Computed values

compound & system & theory & remark & intrinsic coercive field from max. dE/dP along the path, forward switching [MV/cm] & backward intrinsic coercive field (maximum-slope estimate from the switching path) [MV/cm] \\
\hline
Gd-doped wurtzite Al$_{0.75}$Sc$_{0.25}$N with Gd on 4.17% of cation sites & stress-free, one quasi-random Al34Sc12Gd2N48 cell, uniform polarization reversal through the layered hexagonal structure & DFT-LDA & the same calculation in r2SCAN+rVV10 missed its lab check; real films switch at far lower fields & 14.1 & 13.5 \\
polar orthorhombic (Pca21) ZrO$_{2}$ with Ca on 3.12% of the cation sites and compensating vacancies on 1.56% of the O sites & (001) film at +3% biaxial strain, one quasi-random Zr31CaO63 cell, uniform polarization reversal with oxygen crossing the cation planes, through Pbcm & DFT (PBEsol) & the same calculation in r2SCAN+rVV10 missed its lab check; real films switch at far lower fields & 14.5 & 14.4 \\